Simulation summary

We ran DFT-r2SCAN on Pd diffusing by the vacancy mechanism in tetragonal MoSi2 in I4/mmm (substitutional on the Si site, paired with V_Si) and found that its q_Bader(Pd) at the transition state is -0.79 e, its local magnetic moment on Pd in the transition state is 0 Bohr magnetons, its relaxation volume ΔV_rel at the transition state is 4.9 Å3, its shortest Pd–Si separation in the transition-state geometry is 2.41 Å and its shortest Pd–Mo separation in the transition-state geometry is 2.69 Å.